Computed values

| Crystal | System | Theory | Remark | Result |
|---|---|---|---|---|
| pre-fluorinated monoclinic ZrO$_{2}$(-111) (rearranged, F-bearing) that has lost 3.0 O/nm² and gained 2 F in place of each lost atom | reaction O(surface) + 2 HF(g) → 2 F(surface) + H2O(g), surface unit cell of 1.33 nm² | RPBE//r2SCAN+rVV10 | not checked against measurements; a rebuilt layer, which a real surface needn't reach | mean reaction energy (from 2.3 per nm² up to this coverage) -0.70 eV |
| initially unpassivated niobium (110) surface with fluorine adsorbed to an areal density of 19.6 atoms/nm² | reaction HF(g) → F(surface) + 1/2 H2(g), surface unit cell of 0.92 nm² | r2SCAN+rVV10 | this method missed its lab check; a rebuilt layer, which a real surface needn't reach | mean reaction energy (from zero up to this coverage) -1.85 eV |
| Si(111)-(2×2) with adatoms and rest atoms, originally bare, with an adsorbed HBr density of 7.8 nm⁻² | reaction HBr(g) → HBr(surface, split or whole), surface unit cell of 1.53 nm² | RPBE//r2SCAN+rVV10 | r2SCAN+rVV10 missed its lab check on metals; a rebuilt layer, which a real surface needn't reach | mean reaction energy (from zero up to this coverage) -1.23 eV; mean reaction energy (from 5.9 per nm² up to this coverage) 0.12 eV |
| initially bare 4H-SiC(11-20), after adsorbing 14.9 F per nm² | reaction F(g) → F(surface), 1.07 nm² cell | r2SCAN+rVV10 | this method missed its lab check on metals; a rebuilt layer, which a real surface needn't reach | mean reaction energy (from zero up to this coverage) -5.33 eV |
| rearranged form of bare C54-TiSi2(001), after adsorbing 15.3 O per nm² | reaction 1/2 O2(g) → O(surface), 1.57 nm² cell | rev-vdW-DF2//r2SCAN+rVV10 | not checked against measurements; a rebuilt layer, which a real surface needn't reach | mean reaction energy (from zero up to this coverage) -4.12 eV; mean reaction energy (from 11.5 per nm² up to this coverage) -4.37 eV |
| Ge(111) terminated with 1 ML Cl (one per top Ge atom) and carrying an extra 6.4 Cl/nm² | reaction HCl(g) → Cl(surface) + 1/2 H2(g), surface unit cell of 1.25 nm² | RPBE//r2SCAN+rVV10 | r2SCAN+rVV10 missed its lab check on metals; a rebuilt layer, which a real surface needn't reach | mean reaction energy (from zero up to this coverage) -0.02 eV |
| initially bare α-Al2O3(0001), after replacing 2.9 O per nm² by S | reaction O(surface) + H2S(g) → S(surface) + H2O(g), surface unit cell of 1.37 nm² | (RPA+rSE)@PBEsol//r2SCAN+rVV10 | not checked against measurements; a rebuilt layer, which a real surface needn't reach | mean reaction energy (from zero up to this coverage) 0.88 eV |